yttrium copper selenide Y2CuSe [Cmcm], (100) slab, t_film = 11.6 Å / r2SCAN / average nearest-neighbor distance ⟨dNN⟩: 2.784 Å / z_max − z_min of the slab's atomic positions: 10.54 Å / closest atom–atom distance: 2.635 Å
barium calcium niobium oxide Ba2CaNbO6 [C2/m], (010) slab, t_film = 11.9 Å / r2SCAN / average nearest-neighbor distance ⟨dNN⟩: 2.156 Å / z_max − z_min of the slab's atomic positions: 11.26 Å / closest atom–atom distance: 1.860 Å
Pt2S3Se [P2/m], freestanding sheet, 1L nanosheet / HSE06+D3 / average nearest-neighbor distance ⟨dNN⟩: 2.388 Å / geometric thickness (center to center of the outermost atoms): 2.850 Å / unit-cell edge length a: 3.549 Å / b lattice parameter: 12.30 Å
ScTiPd2 intermetallic [P4/mmm], (110) slab, t_film = 8.9 Å / r2SCAN / average nearest-neighbor distance ⟨dNN⟩: 2.648 Å / z_max − z_min of the slab's atomic positions: 6.915 Å / closest atom–atom distance: 2.545 Å
Ga2TeSe [P63mc], freestanding sheet, thickness of 3 layers / HSE06+D3 / average nearest-neighbor distance ⟨dNN⟩: 2.508 Å / geometric thickness (center to center of the outermost atoms): 21.81 Å / average layer-to-layer distance: 8.476 Å
CaTlSCl [R3m], freestanding sheet, thickness of 3 layers / rev-vdW-DF2 / average nearest-neighbor distance ⟨dNN⟩: 2.815 Å / geometric thickness (center to center of the outermost atoms): 20.74 Å / average layer-to-layer distance: 7.962 Å
Pb5Sn2Se7 [C2/m], (001) surface, 9.5 Å film / PBEsol / average nearest-neighbor distance ⟨dNN⟩: 2.817 Å / z_max − z_min of the slab's atomic positions: 7.936 Å / closest atom–atom distance: 2.746 Å
zirconium molybdenum nitride ZrMoN2 [Pnma], (010) slab, t_film = 7.6 Å / r2SCAN / average nearest-neighbor distance ⟨dNN⟩: 2.080 Å / z_max − z_min of the slab's atomic positions: 6.108 Å / closest atom–atom distance: 1.988 Å
InGa3Se3S [Pm], freestanding sheet, 1L nanosheet / HSE06+D3 / average nearest-neighbor distance ⟨dNN⟩: 2.435 Å / geometric thickness (center to center of the outermost atoms): 5.074 Å / unit-cell edge length a: 3.773 Å / b lattice parameter: 6.546 Å
lithium iodide(110) [Fm-3m], t_film = 6.3 Å / HSE06 / average nearest-neighbor distance ⟨dNN⟩: 2.895 Å / z_max − z_min of the slab's atomic positions: 4.250 Å / closest atom–atom distance: 2.793 Å
Co7Ga3 intermetallic [C2/m], (010) slab, t_film = 4.0 Å / r2SCAN / average nearest-neighbor distance ⟨dNN⟩: 2.410 Å / z_max − z_min of the slab's atomic positions: 2.640 Å / closest atom–atom distance: 2.356 Å
TiNi2Cu intermetallic [Pmmn], (001) slab, t_film = 4.4 Å / r2SCAN / average nearest-neighbor distance ⟨dNN⟩: 2.404 Å / z_max − z_min of the slab's atomic positions: 2.349 Å / closest atom–atom distance: 2.392 Å
Tl2HgGeTe4(100) [I-42m], t_film = 8.3 Å / HSE06 / average nearest-neighbor distance ⟨dNN⟩: 2.805 Å / z_max − z_min of the slab's atomic positions: 7.250 Å / closest atom–atom distance: 2.594 Å
Mo6Ni7 intermetallic [R-3m], (10-11) slab, t_film = 12.1 Å / r2SCAN / average nearest-neighbor distance ⟨dNN⟩: 2.428 Å / z_max − z_min of the slab's atomic positions: 11.43 Å / closest atom–atom distance: 2.312 Å
calcium iron nitride Ca3FeN3 [Cmcm], (001) slab, t_film = 12.4 Å / r2SCAN / average nearest-neighbor distance ⟨dNN⟩: 2.037 Å / z_max − z_min of the slab's atomic positions: 10.01 Å / closest atom–atom distance: 1.758 Å
CrRh2 intermetallic [Cmcm], (001) slab, t_film = 10.5 Å / r2SCAN / average nearest-neighbor distance ⟨dNN⟩: 2.535 Å / z_max − z_min of the slab's atomic positions: 8.586 Å / closest atom–atom distance: 2.466 Å
VNICl3 [P-1], sheet, 1 layer / HSE06+D3 / average nearest-neighbor distance ⟨dNN⟩: 2.007 Å / geometric thickness (center to center of the outermost atoms): 5.745 Å / unit-cell edge length a: 5.925 Å / b lattice parameter: 7.576 Å
SrPtZn [P-6m2], (11-20) surface, 10.8 Å film / r2SCAN / average nearest-neighbor distance ⟨dNN⟩: 2.700 Å / z_max − z_min of the slab's atomic positions: 8.729 Å / closest atom–atom distance: 2.435 Å
TiNiSi [P-62m], (10-10) surface, 10.5 Å film / r2SCAN / average nearest-neighbor distance ⟨dNN⟩: 2.406 Å / z_max − z_min of the slab's atomic positions: 9.408 Å / closest atom–atom distance: 2.308 Å
MgYAuAg intermetallic [F-43m], (110) slab, t_film = 9.7 Å / PBEsol / average nearest-neighbor distance ⟨dNN⟩: 2.856 Å / z_max − z_min of the slab's atomic positions: 7.404 Å / closest atom–atom distance: 2.787 Å
LaCo2 intermetallic [P6/mmm], (11-20) slab, t_film = 7.8 Å / PBEsol / average nearest-neighbor distance ⟨dNN⟩: 2.433 Å / z_max − z_min of the slab's atomic positions: 5.883 Å / closest atom–atom distance: 2.156 Å
TiW8 intermetallic [I4/mmm], (110) slab, t_film = 13.4 Å / r2SCAN / average nearest-neighbor distance ⟨dNN⟩: 2.704 Å / z_max − z_min of the slab's atomic positions: 11.14 Å / closest atom–atom distance: 2.674 Å
WCo5 intermetallic [P-62m], (10-10) slab, t_film = 7.5 Å / PBEsol / average nearest-neighbor distance ⟨dNN⟩: 2.409 Å / z_max − z_min of the slab's atomic positions: 6.222 Å / closest atom–atom distance: 2.364 Å
L12 titanium trialuminide(111) [Pm-3m], t_film = 9.1 Å / r2SCAN / average nearest-neighbor distance ⟨dNN⟩: 2.726 Å / z_max − z_min of the slab's atomic positions: 7.198 Å / closest atom–atom distance: 2.676 Å
Cr4Ru, (100) film, about 10 Å thick ({210} on the underlying cubic axes), with W for the outermost Cr / PBEsol / average nearest-neighbor distance ⟨dNN⟩: 2.401 Å / geometric thickness (center to center of the outermost atoms): 8.801 Å / nearest-neighbour distance from a substitution site to the rest of the slab: 2.451 Å
hafnium zirconium carbide HfZrC [P3m1], (11-20) slab, t_film = 8.2 Å / r2SCAN / average nearest-neighbor distance ⟨dNN⟩: 2.191 Å / z_max − z_min of the slab's atomic positions: 6.523 Å / closest atom–atom distance: 2.116 Å
Zr2Ni3CuGa2 intermetallic [P3m1], (11-20) slab, t_film = 6.1 Å / r2SCAN / average nearest-neighbor distance ⟨dNN⟩: 2.473 Å / z_max − z_min of the slab's atomic positions: 4.272 Å / closest atom–atom distance: 2.369 Å
CoNi2Al2 intermetallic [R-3m], (0001) slab, t_film = 9.7 Å / r2SCAN / average nearest-neighbor distance ⟨dNN⟩: 2.434 Å / z_max − z_min of the slab's atomic positions: 7.686 Å / closest atom–atom distance: 2.422 Å
copper bismuth sulfide CuBiS2 [R-3m], (11-20) slab, t_film = 10.4 Å / r2SCAN / average nearest-neighbor distance ⟨dNN⟩: 2.260 Å / z_max − z_min of the slab's atomic positions: 8.130 Å / closest atom–atom distance: 2.112 Å
Ti2Pt2In intermetallic, (100) thin film, thickness ≈ 7 Å, indices referred to the ordered cell, Pd substituted for the outermost Pt / PBEsol / average nearest-neighbor distance ⟨dNN⟩: 2.619 Å / geometric thickness (center to center of the outermost atoms): 5.611 Å / nearest-neighbour distance from a substitution site to the rest of the slab: 2.681 Å
vanadium monosulfide(11-20) [P-6m2], t_film = 10.9 Å / PBEsol / average nearest-neighbor distance ⟨dNN⟩: 2.331 Å / z_max − z_min of the slab's atomic positions: 9.691 Å / closest atom–atom distance: 2.292 Å
CsCl2 [I4/mmm], (100) surface, 9.4 Å film / HSE06 / average nearest-neighbor distance ⟨dNN⟩: 2.726 Å / z_max − z_min of the slab's atomic positions: 7.126 Å / closest atom–atom distance: 2.051 Å